{"compound": "ReMoNb2Te8", "space_group": "#156", "method": "MS0", "remark": "doubtful: the cells may be in different spin or electronic states, so their differences needn't come from the stated change", "total magnetic moment per atom [μB per atom]": 0.10}
{"compound": "L10 NiFe", "space_group": "#123", "system": "-1.2% axial strain in the [001] direction", "method": "PBEsol+SOC", "total magnetic moment per atom [μB per atom]": 1.61, "experiment": "unstrained Fe0.5Ni0.5 (alloy, Fm-3m): saturation moment per atom = 1.56 μB (single crystal, 300 K, disordered, volume magnetization)"}
{"compound": "TiK2FCl4", "space_group": "#123", "method": "LDA", "total magnetic moment per atom [μB per atom]": 0.12}
{"compound": "CoMn2Cr", "space_group": "#225", "method": "PBEsol", "remark": "doubtful", "total magnetic moment per atom [μB per atom]": 1.20}
{"compound": "Dy2O3", "space_group": "P-3m1", "system": "on the lattice of Pm2O3", "method": "LDA", "total magnetic moment per atom [μB per atom]": 2.00}
{"compound": "Ag3MnSe4", "space_group": "#121", "system": "magnetic moments reversed on every other (001) plane", "method": "HSE06", "total magnetic moment per atom [μB per atom]": 0.00}
{"compound": "CdNi3", "space_group": "#25", "method": "HSE06", "total magnetic moment per atom [μB per atom]": 0.53}
{"compound": "CsUZrTe5", "space_group": "Pmma", "system": "+1.5% shear strain between [001] and [010]", "method": "HSE06", "remark": "doubtful", "total magnetic moment per atom [μB per atom]": 0.23}
{"compound": "Fe2VCSn", "space_group": "P4/mmm", "method": "WC", "remark": "not the ground state", "total magnetic moment per atom [μB per atom]": 0.77}
{"compound": "Ni2AgIO6", "space_group": "#146", "method": "PBE0", "remark": "not the ground state", "total magnetic moment per atom [μB per atom]": 0.40}
{"compound": "NbRuCo4", "space_group": "F-43m", "system": "+0.75% biaxial strain in the (111) plane", "method": "rSCAN", "total magnetic moment per atom [μB per atom]": 1.21}
{"compound": "Pd9Co2Mn", "space_group": "#123", "system": "constrained to the MnCo2Ni9 lattice", "method": "r2SCAN", "total magnetic moment per atom [μB per atom]": 0.85}
{"compound": "Mn4Se2STe", "space_group": "#121", "method": "r2SCAN", "remark": "not the ground state", "total magnetic moment per atom [μB per atom]": 2.50}
{"compound": "Pt9FeTi2", "space_group": "#123", "method": "optB88-vdW", "remark": "not the ground state", "total magnetic moment per atom [μB per atom]": 0.40}
{"compound": "L10 NiPt", "space_group": "#123", "method": "OFR2", "total magnetic moment per atom [μB per atom]": 0.54, "experiment": "NiPt (disordered, Fm-3m): saturation moment per atom = 0.25 μB (disordered, vibrating sample magnetometer)"}
{"compound": "AlCo4Fe2Si", "space_group": "#129", "method": "r2SCAN", "total magnetic moment per atom [μB per atom]": 1.38, "experiment": "Co2FeAl0.5Si0.5 (alloy, Heusler, Fm-3m): saturation moment per atom = 1.38 μB (epitaxial film, SQUID magnetometry)"}